First-principles data

Crystal, Space group, System, experiment, Theory, Remark, Result
Mo3TeSe5, -, two-dimensional crystal, -, PW91, doubtful, EA 3.64 eV
AgNaCl2, #59, -, -, PBE0@PBE, -, calculated band gap 4.51 eV
Si3C, #31, "(100) facet, film thickness 8.4 Å", -, DFT-PBEsol, -, density of states N(E) averaged over approximately EF ± 0.2 eV 0.174 states/eV per atom
PbSiGe2, #160, "neutral Ge vacancy (VGe) (next to 3 Pb and 1 Si), 28-site supercell", -, DFT (LDA), -, density of states N(E) averaged over approximately EF ± 0.4 eV 0.254 states/eV per atom
rock-salt HfN, -, "(110) facet, film thickness 4.8 Å", -, DFT-PBE, -, mean nearest-neighbor separation 2.213 Å; slab thickness d between the centres of the outermost atoms 3.065 Å; separation of the closest pair of atoms 2.208 Å
HfSiO4, #65, "(010) facet, film thickness 9.8 Å", -, DFT (LDA), doubtful: it includes the strain energy of another functional's geometry, E_surf 1.75 J m⁻²
InHClF, #47, -, -, DFT-PBE, -, energy relative to the composition-weighted average of InHF2 and InHCl2 in their P4/mmm forms 2.889 meV atom⁻¹
ZnCdTe2, #156, "Mn at the Zn position (MnZn), biaxial ε∥ = +2% on (0001), 11.1% Mn", -, DFT-PBE, -, unit cell dimension a 4.601 Å; c-axis lattice parameter 7.333 Å; average bond length at the dopant site (4 nearest neighbors) 2.777 Å; atomic volume change ΔΩ/Ω0 0.001 %
HfSn2S5Se, -, sheet, -, DFT-r2SCAN, -, EA 5.61 eV
Hf2N2ClBr, #160, "neutral Br vacancy (VBr), relative to the pure elements, supercell of 24 atoms", -, SevenNet-0+D3(BJ) (machine-learned potential), -, formation enthalpy 3.02 eV
TaAsO5, #129, -, -, SevenNet-0 (machine-learned potential), -, V/N 13.3 A^3/atom
AlBNP, #156, -, -, DFT-r2SCAN, -, V/N 11.5 A^3/atom
SiTiN2, #166, "(11-20) facet, film thickness 4.2 Å", -, SevenNet-l3i5 (machine-learned potential), -, E_surf 2.05 J m⁻²
Al9Rh2, -, "(001) thin film, thickness ≈ 9 Å", -, DFT (LDA), -, WF 4.30 eV
Ge3Si3N8, Imm2, -, -, PBE0@PBE, -, calculated widest gap in the density of states around EF 3.960 eV; calculated HOMO-LUMO gap 3.960 eV
MoHfSi, #62, "(001) facet, film thickness 4.1 Å", -, DFT-PBE, -, density of states N(E) averaged over approximately EF ± 0.2 eV 0.932 states/eV per atom
alpha-Zr, -, "(10-10) facet, film thickness 13.8 Å", "bulk Zr (hexagonal, P63/mmc): band gap = 0 eV (a metal, no gap)", RPBE, -, calculated band gap 0.00 eV
BiSbSeTe2, -, two-dimensional crystal, -, DFT-PBE, -, unit cell dimension a 4.273 Å; lattice parameter b 7.418 Å; thickness excluding van der Waals radii 7.434 Å
Fe, Fm-3m, "(001) surface, 20.5 Å film", Fe (Im-3m): mean surface energy = 2 J/m² (rounded value), EAM (force field), -, E_surf 1.49 J m⁻²
wurtzite CdSe, #186, "(11-20) facet, film thickness 4.3 Å", bulk CdSe (P63mc): band gap = 1.7 eV (bulk), HSE06@PBE, -, calculated lowest direct band-gap energy E_dir 2.958 eV
fergusonite NbYO4, #15, "(010) facet, film thickness 16.4 Å", -, HSE06@PBE, -, EA 2.89 eV
MoW3S8, #8, "two-dimensional crystal, 1 monolayer", -, PBE+D3(BJ), -, mean nearest-neighbor separation 2.408 Å; thickness excluding van der Waals radii 3.148 Å; unit cell dimension a 5.470 Å; lattice parameter b 6.315 Å
NbTaC2, #12, "(010) facet, film thickness 9.5 Å", -, PET-OMat-S (machine-learned potential), -, E_surf 2.81 J m⁻²
C, #166, "neutral C vacancy (VC) (site 2 of 2), 36-site supercell", -, optB86b-vdW, "doubtful: the moment doesn't fit the electron count, so bands are partly filled on this k-mesh", total spin moment per cell 1.553 Bohr magnetons; maximum local spin moment 0.235 Bohr magnetons